{"formula": "clean ruthenium (0001) surface", "case": "reaction Ru(dmbd)(CO)3 → C9H9O3Ru* + H* (by C-H scission; Ru(dmbd)(CO)3 = tricarbonyl(2,3-dimethylbutadiene)ruthenium) at a full inhibitor layer of pyridine (bound by pyridine → pyridine*; 2.5 per nm²), cell footprint 1.57 nm², gas pressure set to 10 Pa", "xc": "transition-state theory on optB88-vdW//r2SCAN+rVV10", "remark": "not checked against measurements; assumes that the H is carried off; with estimated vibrations", "log10 of the net rate per site in s⁻¹ at 150 °C, ignoring competing reactions": -19.6, "log10 of the net rate per site in s⁻¹ at 250 °C, ignoring competing reactions": -16.4, "log10 of the net rate per site in s⁻¹ at 350 °C, ignoring competing reactions": -14.2}
{"formula": "amorphous SiO2 with 4.1 OH/nm²", "case": "reaction O-[C4H12NSi]* + MoCp2H2 → O-MoH(C5H5)2* + [C4H12NSi]H (MoCp2H2 = bis(cyclopentadienyl)dihydridomolybdenum) at a full inhibitor layer of bis(dimethylamino)dimethylsilane (bound by SiMe2(NMe2)2 + H* → SiC4H12N* + C2H7N; 2.1 per nm²), less one molecule per cell,, cell footprint 1.45 nm², gas pressure set to 10 Pa", "xc": "transition-state theory on rev-vdW-DF2//r2SCAN+rVV10", "remark": "not checked against measurements; an unconfirmed saddle; one patch of a glass that a learned potential made; the reference layer relaxed to a lower form; the slab has a lower form; with estimated vibrations", "log10 of the net rate per site in s⁻¹ at 150 °C, ignoring competing reactions": -26.7, "log10 of the net rate per site in s⁻¹ at 250 °C, ignoring competing reactions": -21.6, "log10 of the net rate per site in s⁻¹ at 350 °C, ignoring competing reactions": -18.2}
{"formula": "amorphous Si3N4 with 4.3 NH2 and 4.3 NH per nm²", "case": "reaction Ru(chd)(CO)3 → Ru(chd)(CO)2* + CO (Ru(chd)(CO)3 = tricarbonyl(1,3-cyclohexadiene)ruthenium) at a full inhibitor layer of butanal (bound by butanal → C4H8O*; 0.9 per nm²), 1.16 nm² cell, gas at 10 Pa", "xc": "transition-state theory on HSE06-D3(BJ)//r2SCAN+rVV10", "remark": "not checked against measurements; an unconfirmed saddle; its edge-sharing tetrahedra may be unusually reactive; one patch of a glass that a learned potential made; the slab has a lower form; with estimated vibrations", "log10 of the net rate per site in s⁻¹ at 150 °C, ignoring competing reactions": -11.4, "log10 of the net rate per site in s⁻¹ at 250 °C, ignoring competing reactions": -9.5, "log10 of the net rate per site in s⁻¹ at 350 °C, ignoring competing reactions": -8.1}
{"formula": "amorphous HfO2 with 6.7 OH/nm²", "case": "reaction O-H* + RuCpEt(CO)2 → O-RuEt(CO)2* + CpH (RuCpEt(CO)2 = dicarbonyl(cyclopentadienyl)(ethyl)ruthenium), cell footprint 1.19 nm², gas pressure set to 10 Pa", "xc": "transition-state theory on r2SCAN+rVV10", "remark": "this method missed its lab check on sticking probabilities; a higher saddle may lie on the way; one patch of a glass that a learned potential made", "log10 of the net rate per site in s⁻¹ at 150 °C, ignoring competing reactions": -5.2, "log10 of the net rate per site in s⁻¹ at 250 °C, ignoring competing reactions": -4.6, "log10 of the net rate per site in s⁻¹ at 350 °C, ignoring competing reactions": -4.2, "log10 of the net rate per site in s⁻¹ at 450 °C, ignoring competing reactions": -3.8}
{"formula": "clean tungsten (110) surface", "case": "reaction AlEt3 → AlEt2* + Et* (AlEt3 = triethylaluminium) at a full inhibitor layer of aniline (bound by aniline → C6H6N* + ½ H2; 2.0 per nm²), less one molecule per cell,, cell footprint 1.48 nm², gas pressure set to 10 Pa", "xc": "transition-state theory on r2SCAN+rVV10", "remark": "not checked against measurements; an unconfirmed saddle; with estimated vibrations", "log10 of the net rate per site in s⁻¹ at 150 °C, ignoring competing reactions": 4.4, "log10 of the net rate per site in s⁻¹ at 250 °C, ignoring competing reactions": 4.3, "log10 of the net rate per site in s⁻¹ at 350 °C, ignoring competing reactions": 4.3}
{"formula": "clean (100) surface of TiN", "case": "reaction [C2H5O]* + Mo(NtBu)2(NMe2)2 → NMe2* + [C2H5O]Mo(NtBu)2(NMe2) (Mo(NtBu)2(NMe2)2 = bis(tert-butylimido)bis(dimethylamido)molybdenum) at a full inhibitor layer of ethanol (bound by EtOH → C2H5O* + ½ H2; 6.7 per nm²), cell footprint 1.78 nm², gas pressure set to 10 Pa", "xc": "transition-state theory on rev-vdW-DF2//r2SCAN+rVV10", "remark": "not checked against measurements; from a constrained structure, not a true saddle; the final products' energy is unknown; with estimated vibrations", "log10 of the net rate per site in s⁻¹ at 150 °C, ignoring competing reactions": -62.3, "log10 of the net rate per site in s⁻¹ at 250 °C, ignoring competing reactions": -51.8, "log10 of the net rate per site in s⁻¹ at 350 °C, ignoring competing reactions": -44.7}
{"formula": "clean copper (111) surface", "case": "reaction Hf(OtBu)4 → C16H35HfO4* + H* (by C-H scission; Hf(OtBu)4 = tetrakis(tert-butoxo)hafnium) at a full inhibitor layer of ethanol (bound by EtOH → C2H5O* + ½ H2; 4.7 per nm²), cell footprint 1.48 nm², gas pressure set to 10 Pa", "xc": "transition-state theory on rev-vdW-DF2//r2SCAN+rVV10", "remark": "not checked against measurements; an unconfirmed saddle; assumes that the H is carried off; the inhibitors move aside, over an unknown barrier; with estimated vibrations", "log10 of the net rate per site in s⁻¹ at 150 °C, ignoring competing reactions": -17.3, "log10 of the net rate per site in s⁻¹ at 250 °C, ignoring competing reactions": -15.1, "log10 of the net rate per site in s⁻¹ at 350 °C, ignoring competing reactions": -13.5}
{"formula": "amorphous Al2O3 with 7.2 OH/nm²", "case": "reaction Mo(cht)(CO)3 → Mo(cht)(CO)2* + CO (Mo(cht)(CO)3 = tricarbonyl(cycloheptatriene)molybdenum) at a full inhibitor layer of acetylacetone (enol) (bound by Hacac + OH* → C5H7O2* + H2O; 3.6 per nm²), cell footprint 1.11 nm², gas pressure set to 10 Pa", "xc": "transition-state theory on rev-vdW-DF2//r2SCAN+rVV10", "remark": "not checked against measurements; a surface atom is drawn up, over an unknown barrier; an unconfirmed saddle; one patch of a glass that a learned potential made; the slab has a lower form; with estimated vibrations", "log10 of the net rate per site in s⁻¹ at 150 °C, ignoring competing reactions": -28.5, "log10 of the net rate per site in s⁻¹ at 250 °C, ignoring competing reactions": -23.5, "log10 of the net rate per site in s⁻¹ at 350 °C, ignoring competing reactions": -20.0}
{"formula": "clean molybdenum (110) surface", "case": "reaction MoCp2H2 → C10H11Mo* + H* (by C-H scission; MoCp2H2 = bis(cyclopentadienyl)dihydridomolybdenum) at a full inhibitor layer of acetylacetone (enol) (bound by Hacac → C5H7O2* + ½ H2; 3.3 per nm²), cell footprint 1.54 nm², gas pressure set to 10 Pa", "xc": "transition-state theory on r2SCAN+rVV10", "remark": "not checked against measurements; a higher saddle may lie on the way; a product has no bond to the surface, and might desorb; with estimated vibrations", "log10 of the net rate per site in s⁻¹ at 150 °C, ignoring competing reactions": -37.0, "log10 of the net rate per site in s⁻¹ at 250 °C, ignoring competing reactions": -30.1, "log10 of the net rate per site in s⁻¹ at 350 °C, ignoring competing reactions": -25.5}
{"formula": "Mo native oxide, modeled as a-MoO3 with 4.1 OH/nm²", "case": "reaction Mo(CO)6 → Mo(CO)5* + CO, cell footprint 1.46 nm², gas pressure set to 10 Pa", "xc": "transition-state theory on rev-vdW-DF2//r2SCAN+rVV10", "remark": "this method missed its lab check on sticking probabilities; from a constrained structure, not a true saddle; one patch of a glass that a learned potential made; with estimated vibrations", "log10 of the net rate per site in s⁻¹ at 150 °C, ignoring competing reactions": -10.7, "log10 of the net rate per site in s⁻¹ at 250 °C, ignoring competing reactions": -8.7, "log10 of the net rate per site in s⁻¹ at 350 °C, ignoring competing reactions": -7.3, "log10 of the net rate per site in s⁻¹ at 450 °C, ignoring competing reactions": -6.3}